{"compound": "BaCuP2O7", "space_group": "P-1, triclinic", "method": "r2SCAN", "ΔE_f [eV/atom]": -2.44}
{"compound": "Au2Bi2Sb", "space_group": "R-3m", "method": "r2SCAN+rVV10", "ΔE_f [eV/atom]": 0.02}
{"compound": "C4H14N3O12S2Tb", "space_group": "P-1", "method": "r2SCAN+rVV10", "ΔE_f [eV/atom]": -0.68}
{"compound": "SrLaN2", "space_group": "C2/m, monoclinic", "method": "r2SCAN", "ΔE_f [eV/atom]": -1.06}